First-principles data

the gas-phase dissociative ionization e⁻ + TiF4(OH2) → TiF3(OH2)⁺ + F + 2 e⁻
functional: r²SCAN-D4//ωB97X-D3(BJ)
remark: not checked against measurements
minimum energy thermochemically required for the reaction at 0 K: 12.98 eV

amorphous In-Ga-Zn-O (In:Ga:Zn = 5:1:3), In atom (bonded to 5 O; to 6 O without the defect; 3.94 Å from the defect) at interstitial H (charge +1; as a hydroxyl; nearest metals Ga at 2.4 Å, Zn at 2.5 Å, Zn at 2.6 Å, Zn at 3.1 Å and Ga at 3.2 Å)
functional: r2SCAN meta-GGA
remark: not checked against measurements; a learned potential made the glass; includes a lasting rearrangement of the glass; without the cell's charged background, about 0.2 eV higher per unit of positive charge; with the core hole its sign may differ
In 1s BE shift (initial state only) vs. mean In BE of the defect-free film: 0.30 eV
initial-state ΔBE(In 1s) vs. the same atom without the defect: 0.15 eV

O vacancy near the SiO₂/Si₀.₅Ge₀.₅(001) interface, with Si₀.₅Ge₀.₅ strained to Si, in a-SiO₂, 0.7 Å from interface 2, site bonded to 2 Si, EF at the Si₀.₅Ge₀.₅ VBM, referenced to molecular O₂
functional: HISS
remark: one site in one model; includes a wider rearrangement of the stack; the carrier is trapped on other atoms nearby; not checked against measurements
formation energy for a defect charge of -1: 8.63 eV

bixbyite In₂O₃, calcium-for-indium substitution, C2 site of the In sublattice, net charge -1
functional: DFT (PBEsol)
calcium–oxygen distance for the 2 closest oxygen neighbors: 2.24 angstrom
radial force constant kr between Ca and each of its 2 nearest O neighbours: 4.2 eV/Å²
Ca–O distance (3rd to 4th nearest O atoms): 2.31 angstrom
Ca–O bond-stretching force constant k (3rd–4th closest O atoms): 2.9 eV/Å²
5th to 6th shortest Ca–O interatomic distance: 2.35 angstrom
k_stretch(Ca–O) for the 5th–6th nearest O: 2.2 eV/Å²

free-standing (111) slab of polar orthorhombic (Pca21) ZrO₂ with 5 cation layers, c as polar axis, F⁻ bound to the positive polar surface and F on O sites of the negative one, areal density 1 per 46 Å² each
functional: r²SCAN+rVV10
remark: not checked against measurements
ratio of mid-film to bulk polar displacement along the bulk polar direction: 102 %
magnitude of the in-plane cation–anion polar displacement at the film center: 0.234 angstrom
polar displacement of cations relative to anions at the film center, toward the positive surface: 0.181 angstrom

gas-phase reaction [ZnCl(OMe)]2 → 2 ZnCl(OMe)
functional: a collision-limit estimate on ωB97M-V//PBE0-D3(BJ)
remark: not checked against measurements
upper bound on log10(k∞/s⁻¹) at 200 °C: -2.2
upper bound on log10(k∞/s⁻¹) at 300 °C: 1.5
upper bound on log10(k∞/s⁻¹) at 400 °C: 4.1

gas-phase dissociative ionization e⁻ + SiH3Et → SiH3 + C2H5⁺ + 2 e⁻
functional: PBE0-D3(BJ)//ωB97X-D3(BJ)
remark: not checked against measurements
minimum energy thermochemically required for the reaction at 0 K: 11.59 eV

NiSi (Pnma), unsupported (001) film with a thickness of 0.84 nm, made, 12 atomic layers thick, terminated on each side by Si 0.59 Å above the next Ni plane before relaxation, ordered top-side Cl adsorption at 5.9×10¹⁴ atoms/cm²
functional: r2SCAN meta-GGA
DOS at EF per conductor atom: 0.368 states/(eV atom)

HfCu₂P₂ (P3̄m1)
functional: r²SCAN + Boltzmann transport with electron-phonon scattering
remark: this method missed its lab check on Hall coefficients for a constant mean free path
ordinary RH (B ∥ a, B → 0, 295 K): -3.10 ×10⁻¹⁰ m³/C
RH (ordinary, B → 0, B ∥ c, T = 295 K, negative if electron-like): 24.9 ×10⁻¹⁰ m³/C
direction-averaged initial slope dρ_H/dB of the ordinary Hall resistivity at 295 K (negative if electron-like): 6.24 ×10⁻¹⁰ m³/C
phonon-limited Hall mobility at 295 K from direction-averaged transport coefficients: 25 cm²/Vs

N₂H₄* → NH₂NH* + H* on Mo(110) precovered with 8.9 Cl/nm², A = 1.12 nm²
functional: optB88-vdW//rev-vdW-DF2
remark: not checked against measurements; the layer rearranges into a higher form than its reference, and a lower one may exist
reaction energy with each species adsorbed separately: -0.38 eV

GaP, tin-for-phosphorus substitution, charge state -1
functional: HSE06 (partly with r²SCAN force constants) + T-matrix
remark: not checked against measurements; the defect's scattering is probably a little low; a weak resonance can come from the cell's size
phonon frequency at the scattering resonance: 2.2 THz

clean Si0.5Ge0.5(001)-2×1, band of the symmetric Si-Cl stretch of Cl bonded to Si (mixed with the Si-Si stretch of SiH bonded to two Cl and Si; one mode per cell) at the reacting site after the step SiH2Cl2(g) → SiHCl2* + H* (at the two atoms of one dimer (bare Si and bare Si)), simulation cell of 2.5 nm²
functional: DFT (PBEsol)
remark: not checked against measurements; the product may have lower forms
infrared band strength per cell for out-of-plane polarisation: 22 km/mol

Ta₂N (P3̄1m), tin in an interstitial position
functional: r2SCAN meta-GGA
remark: not checked against measurements
dissolution energy of Sn, referenced to bulk Sn: 9.05 eV

gas-phase fragmentation of the SnCl₃(NC₄H₈)⁻ anion to Cl⁻ and neutral SnCl₂(NC₄H₈), ligand: pyrrolidino
functional: ωB97M-V//ωB97X-D3(BJ)
remark: not checked against measurements
reaction energy for dissociation at 0 K: 1.59 eV

amorphous In-Ga-Zn-O (In:Ga:Zn = 1:1:2), Zn atom (bonded to 5 O; 2.00 Å from the defect) at an O vacancy holding one H (charge -1; as H on metal; the missing O was bonded to 2 In and 2 Zn; nearest metals In at 1.7 Å, Zn at 1.9 Å, Zn at 2.0 Å, Zn at 2.6 Å and Zn at 3.3 Å)
functional: r2SCAN meta-GGA
remark: such values missed their lab check; a learned potential made the glass; it may ionize in a larger cell; metals trap two of the electrons, and in HSE06 such forms are almost never as stable as charge +1; includes a lasting rearrangement of the glass
⁶⁷Zn quadrupole coupling constant (C_Q): -14.7 MHz
asymmetry parameter η of the electric field gradient tensor: 0.84

sapphire (Al₂O₃), carbon-hydrogen pair (C(Al)–Hᵢ), charge 0, C3 symmetry, local vibrational mode: the highest of 4, mainly a stretch of C-H
functional: r2SCAN meta-GGA
mode kinetic energy fraction on the defect H: 0.93
mode kinetic energy fraction on the defect C: 0.07
tilt of the defect H atom's oscillation direction away from the c-axis: 0 degrees